DFT results

When Sc6InYN8 (space group R3m) is calculated with SCAN (remark: doubtful: it includes the strain energy of another functional's geometry), the enthalpy of formation is -1.88 eV atom⁻¹.
We ran hybrid DFT (HSE06) on Rh3Ga2Al (space group P4/mmm) and found that its enthalpy of formation is -1.07 eV atom⁻¹.
We ran PBEsol+D3(BJ) on Cd2OS (space group I-42d) (remark: doubtful: it includes the strain energy of another functional's geometry) and found that its enthalpy of formation is -0.80 eV atom⁻¹.
We ran DFT (LDA) on In4NAs3 (space group Pmm2) (remark: doubtful: it includes the strain energy of another functional's geometry) and found that its enthalpy of formation is -0.09 eV atom⁻¹.
When Li2LaGaO4 (space group I-42m) is calculated with r2SCAN+D3(BJ)-ATM, the enthalpy of formation is -2.67 eV atom⁻¹.
We ran DFT (r2SCAN) on ordered PbCdS1.5Te0.5 (space group Cm) and found that its enthalpy of formation is -0.61 eV atom⁻¹.
When Ca3AlGa2Si2TaO14 (space group C2) is calculated with DFT-PBEsol, the enthalpy of formation is -2.85 eV atom⁻¹.
When PtPd2Al (space group Fmmm) is calculated with rMS-RPBEl (remark: doubtful: it includes the strain energy of another functional's geometry), the enthalpy of formation is -0.70 eV atom⁻¹.
When Mg2Cu6B (space group Fm-3m) is calculated with DFT-PBEsol, the enthalpy of formation is 0.01 eV atom⁻¹.
We ran r2SCAN+SOC on ordered Ti0.5Zr0.5VSi (space group I4mm) and found that its enthalpy of formation is -0.73 eV atom⁻¹.
We ran mBEEF on MgSbS2Br (space group C2/m) and found that its enthalpy of formation is -0.98 eV atom⁻¹.
When TiTe3 (space group P21/m) is calculated with BEEF-vdW, the enthalpy of formation is -0.46 eV atom⁻¹.
We ran DFT (r2SCAN) on Cu2ZrCl6 (space group R-3) (remark: doubtful: it includes the strain energy of another functional's geometry) and found that its enthalpy of formation is -1.42 eV atom⁻¹.
When CuSi (space group Immm) is calculated with MACE-MPA-0 (machine-learned potential), the enthalpy of formation is 0.04 eV atom⁻¹.
When In4BP2Sb3 (space group R3m) is calculated with DFT-PBEsol, the enthalpy of formation is 0.09 eV atom⁻¹.
We ran r2SCAN+rVV10 on CaAgCu (space group P4/nmm) (remark: doubtful: it includes the strain energy of another functional's geometry) and found that its enthalpy of formation is -0.08 eV atom⁻¹.
We ran hybrid DFT (HSE06) on ZnLaPt2Al2 (space group P-3m1) and found that its enthalpy of formation is -1.03 eV atom⁻¹.
We ran DFT (r2SCAN) on Ca2HfSe4 (space group I4/mmm) and found that its enthalpy of formation is -1.69 eV atom⁻¹.
When MnFe2Ge3 (space group Cmmm) is calculated with PET-OMat-S (machine-learned potential), the enthalpy of formation is -0.17 eV atom⁻¹.
When PbCd2S2Se (space group Cmc21) is calculated with rSCAN (remark: doubtful: it includes the strain energy of another functional's geometry), the enthalpy of formation is -0.67 eV atom⁻¹.
When Rb2SeI4 (space group I4/mmm) is calculated with hybrid DFT (HSE06), the enthalpy of formation is -1.00 eV atom⁻¹.
We ran PBEsol+D3(BJ) on ordered Mg0.5Hg0.5S (space group Pmc21) (remark: doubtful: it includes the strain energy of another functional's geometry) and found that its enthalpy of formation is -0.87 eV atom⁻¹.
When CuAg2O (space group C2/m) is calculated with MACE-MPA-0 (machine-learned potential), the enthalpy of formation is -0.14 eV atom⁻¹.
We ran r2SCAN+rVV10+SOC on BaMgAg (space group P4/nmm) and found that its enthalpy of formation is -0.17 eV atom⁻¹.
When VCrIr3Mn3 (space group P-6m2) is calculated with optB88-vdW (remark: doubtful: it includes the strain energy of another functional's geometry), the enthalpy of formation is -0.19 eV atom⁻¹.
When Ta2VSiC4 (space group P3m1) is calculated with DFT (r2SCAN), the enthalpy of formation is -0.05 eV atom⁻¹.
When Ba2Ni2In (space group R-3m) is calculated with PET-OMat-S (machine-learned potential), the enthalpy of formation is -0.15 eV atom⁻¹.
We ran DFT (r2SCAN) on LaScCo4Ni2C2 (space group I4/mmm) and found that its enthalpy of formation is -0.01 eV atom⁻¹.
We ran DFT-PBEsol on Cs3TaTe2Po2 (space group Fmm2) and found that its enthalpy of formation is -0.65 eV atom⁻¹.
We ran r2SCAN+rVV10 on IrAgCuAl (space group F-43m) and found that its enthalpy of formation is -0.21 eV atom⁻¹.
When ordered ZrZnAl0.5In1.5 (space group Fmmm) is calculated with DFT (LDA) (remark: doubtful: it includes the strain energy of another functional's geometry), the enthalpy of formation is -0.36 eV atom⁻¹.
When Ba4Te3O (space group Pm-3m) is calculated with OFR2, the enthalpy of formation is -1.81 eV atom⁻¹.